{"compound": "TaNbCN", "space_group": "P4/mmm, No. 123", "system": "(001) plane strained biaxially by +2.4%, remaining dimensions unchanged", "method": "DFT-r2SCAN", "average nearest-neighbor distance [Å]": 2.224, "shortest Nb–neighbor distance in the first coordination shell [Å]": 2.224, "longest Nb bond length in the first coordination shell [Å]": 2.271}